Simulation summary

BEEF-vdW run on NiPd7B4 [Cm] finished: volume = 12.8 Å³/atom
DFT-PBEsol run on C3Ta5V [P3m1], neutral point defect v_{Ta} (site 2 of 5), 36-atom cell finished: density of states within about 0.4 eV of the Fermi level = 0.426 states/eV per atom
DFT-r2SCAN run on GeMn2Rh3 [Cmmm], (010)-oriented surface, 19.2 Å film finished: density of states within about 0.2 eV of the Fermi level = 0.391 states/eV per atom, spin polarisation near the Fermi level = 32.65 %, largest spin moment on one atom = 4.233 μB
r2SCAN+D3(BJ)-ATM run on Sn6Ge3Si5 [Cm], Al substituting for Sn (site 3 of 6), 1 in 18 finished: substitution energy = -0.04 eV
DFT-r2SCAN run on Ba3Cd2Pd2 [Immm] finished: lattice constant a = 4.557 Å, lattice constant b = 4.711 Å, lattice constant c = 21.22 Å, density = 6.194 g/cm³, mean distance to the nearest neighbour = 3.079 Å, mean distance from Ba to its 7 nearest neighbours = 3.484 Å
HISS run on Cr8Rh [I4/mmm], (101)-oriented surface, 8.1 Å film (remark: doubtful: it includes the strain energy of another functional's geometry) finished: surface energy = 3.37 J/m2
rev-vdW-DF2 run on Pd2SSeTe2 [P3m1], 2D sheet, 1 layer (remark: doubtful) finished: work function = 6.10 eV
DFT-HSE06 run on stannite Cu2HgSe4Sn [I-42m], point defect Pb_{Sn}, 1 in 5 (remark: doubtful: it includes the strain energy of another functional's geometry) finished: substitution energy = 0.81 eV
DFT-r2SCAN run on HgMg3S4 [Cmmm], point defect N_{S} (next to 2 Hg and 4 Mg), 1 in 16 finished: lattice constant a = 7.321 Å, lattice constant b = 10.86 Å, lattice constant c = 3.732 Å, mean distance from the doped site to its 6 nearest neighbours = 2.323 Å, change in volume per atom = -0.781 %
DFT-HSE06 run on As2CsNaPt [Cmcm], (100)-oriented surface, 6.8 Å film finished: ionization energy = 2.04 eV
DFT-r2SCAN run on AlAu8Pd2 [C2/m], (100)-oriented surface, 20.7 Å film finished: mean distance to the nearest neighbour = 2.761 Å, distance between the film's outermost nuclei = 19.56 Å, shortest distance between two atoms = 2.623 Å
SevenNet-0 (machine-learned potential) run on YTiGe [I4/mmm] finished: energy of formation = -0.74 eV/atom
DFT-HSE06 run on HfN6Ti5 [P4/mmm], point defect C_{N} (site 3 of 4), 1 in 24 (remark: doubtful: it includes the strain energy of another functional's geometry) finished: substitution energy = 1.28 eV
DFT-HSE06 run on AlAsGa4Sb4 [Cm], (010)-oriented surface, 4.3 Å film finished: computed smallest direct gap = 1.984 eV
HSE12s run on In2Mg5Zn [C2/m], neutral point defect V_{In}, 32-atom cell finished: density of states within about 0.4 eV of the Fermi level = 0.362 states/eV per atom
r2SCAN+SOC run on C6NbSc3Ta2 [C2/m], (010)-oriented surface, 14.3 Å film finished: density of states within about 0.2 eV of the Fermi level = 0.219 states/eV per atom
DFT-r2SCAN run on Co3Pt2Ni3 [P-4m2], Zn substituting for Co (next to 2 Co, 6 Ni and 4 Pt), 1 in 12 finished: density of states within about 0.4 eV of the Fermi level = 0.817 states/eV per atom, spin polarisation near the Fermi level = -66.25 %, net spin moment of the cell = 33.75 μB, largest spin moment on one atom = 2.087 μB
PBEsol+DMFT run on 1T-Br2V, 2D sheet, 1 layer (remark: not the ground state) finished: computed band gap = 2.98 eV
r2SCAN+rVV10 run on MgPd3P [P21/m], (010) surface, 5.9 Å film finished: computed band gap = 0.00 eV
vdW-DF-C09 run on A7 Sb, point defect Mg_{Sb}, 1 in 32 (remark: doubtful: it includes the strain energy of another functional's geometry) finished: substitution energy = 0.04 eV
DFT-HSE06 run on CoFePt2 [Cm], (010)-oriented surface, 8.0 Å film finished: computed band gap = 0.00 eV
rev-vdW-DF2 run on MgSbZr [I4/mmm], (001)-oriented surface, 22.1 Å film finished: density of states within about 0.2 eV of the Fermi level = 0.504 states/eV per atom
DFT-r2SCAN run on Ag5Al7 [Pm], point defect Pt_{Ag} (site 4 of 5), 1 in 10 finished: lattice constant a = 5.704 Å, lattice constant b = 3.918 Å, lattice constant c = 9.153 Å, mean distance from the doped site to its 12 nearest neighbours = 2.833 Å, change in volume per atom = -1.541 %
DFT-PBEsol run on Br6CsKPb2 [Amm2] finished: volume = 35.5 Å³/atom